Simulation summary

When the (0 1 0) surface plane of LiMgInO₃ [Imm2, orthorhombic] (4.3 Å film) is calculated with HSE06, the avg. NN distance rNN is 2.125 angstrom, the separation of the film's two opposite outermost atomic planes is 2.398 angstrom and the shortest nearest-neighbor distance is 2.077 angstrom. When the (1 0 1) surface plane of Zr₄AuGe [P4/mcc, tetragonal] (6.3 Å film) is calculated with PBEsol, the E_surf is 1.8 J m-2.